First-principles data

* orthorhombic SrPtIn3 (Pnma): r2SCAN meta-GGA plasma frequency 3.24 eV, rms Fermi velocity 5.84 ×10⁵ m/s, resistivity times mean free path 28.9 ×10⁻¹⁶ Ω m², lowest plasma frequency 2.23 eV, highest plasma frequency 4.39 eV, resistivity times mean free path along best axis 16.4 ×10⁻¹⁶ Ω m²
* tetragonal Cs3In2Br7 (I4/mmm): r²SCAN+rVV10 plasma frequency 2.34 eV, rms Fermi velocity 6.80 ×10⁵ m/s, resistivity times mean free path 64.3 ×10⁻¹⁶ Ω m², lowest plasma frequency 0.05 eV, highest plasma frequency 2.86 eV, resistivity times mean free path along best axis 42.9 ×10⁻¹⁶ Ω m²
* monoclinic SnAsSe4 (C2/m): r²SCAN+rVV10 plasma frequency 2.63 eV, rms Fermi velocity 4.07 ×10⁵ m/s, resistivity times mean free path 30.9 ×10⁻¹⁶ Ω m², lowest plasma frequency 1.40 eV, highest plasma frequency 3.56 eV, resistivity times mean free path along best axis 18.7 ×10⁻¹⁶ Ω m²
* orthorhombic SrSb2 (Pnma): r²SCAN+rVV10 plasma frequency 1.07 eV, rms Fermi velocity 3.33 ×10⁵ m/s, resistivity times mean free path 153 ×10⁻¹⁶ Ω m², lowest plasma frequency 0.73 eV, highest plasma frequency 1.45 eV, resistivity times mean free path along best axis 94.2 ×10⁻¹⁶ Ω m²
* orthorhombic ScAuGe (Pnma): r2SCAN meta-GGA plasma frequency 1.05 eV, rms Fermi velocity 2.38 ×10⁵ m/s, resistivity times mean free path 122 ×10⁻¹⁶ Ω m², lowest plasma frequency 0.62 eV, highest plasma frequency 1.38 eV, resistivity times mean free path along best axis 73.0 ×10⁻¹⁶ Ω m²
* monoclinic Y6SbSe5 (C2/m): r²SCAN+rVV10 plasma frequency 4.32 eV, rms Fermi velocity 6.29 ×10⁵ m/s, resistivity times mean free path 17.6 ×10⁻¹⁶ Ω m², lowest plasma frequency 3.88 eV, highest plasma frequency 4.56 eV, resistivity times mean free path along best axis 16.1 ×10⁻¹⁶ Ω m²
* monoclinic K3Tl2O4 (C2/c): r2SCAN meta-GGA plasma frequency 1.98 eV, rms Fermi velocity 4.06 ×10⁵ m/s, resistivity times mean free path 51.6 ×10⁻¹⁶ Ω m², lowest plasma frequency 0.77 eV, highest plasma frequency 2.40 eV, resistivity times mean free path along best axis 35.1 ×10⁻¹⁶ Ω m²
* rhombohedral CaY2Sc (R3m): r2SCAN meta-GGA plasma frequency 1.88 eV, rms Fermi velocity 2.37 ×10⁵ m/s, resistivity times mean free path 36.6 ×10⁻¹⁶ Ω m², lowest plasma frequency 1.84 eV, highest plasma frequency 1.90 eV, resistivity times mean free path along best axis 35.3 ×10⁻¹⁶ Ω m²
* hexagonal Hf3Pd2AuAl3 (P-62m): r2SCAN meta-GGA plasma frequency 2.92 eV, rms Fermi velocity 3.62 ×10⁵ m/s, resistivity times mean free path 22.4 ×10⁻¹⁶ Ω m², lowest plasma frequency 2.03 eV, highest plasma frequency 4.17 eV, resistivity times mean free path along best axis 11.0 ×10⁻¹⁶ Ω m²
* tetragonal YAuBi2 (I4/mmm): r²SCAN+rVV10 plasma frequency 4.48 eV, rms Fermi velocity 7.15 ×10⁵ m/s, resistivity times mean free path 20.0 ×10⁻¹⁶ Ω m², lowest plasma frequency 2.68 eV, highest plasma frequency 5.15 eV, resistivity times mean free path along best axis 16.1 ×10⁻¹⁶ Ω m²
* orthorhombic Y6InAl5 (Immm): r2SCAN meta-GGA plasma frequency 3.54 eV, rms Fermi velocity 5.75 ×10⁵ m/s, resistivity times mean free path 25.1 ×10⁻¹⁶ Ω m², lowest plasma frequency 3.40 eV, highest plasma frequency 3.62 eV, resistivity times mean free path along best axis 24.1 ×10⁻¹⁶ Ω m²
* tetragonal Co4Ir5 (I4/mmm): r2SCAN meta-GGA plasma frequency 2.98 eV, rms Fermi velocity 2.02 ×10⁵ m/s, resistivity times mean free path 12.4 ×10⁻¹⁶ Ω m², lowest plasma frequency 2.65 eV, highest plasma frequency 3.55 eV, resistivity times mean free path along best axis 9.11 ×10⁻¹⁶ Ω m²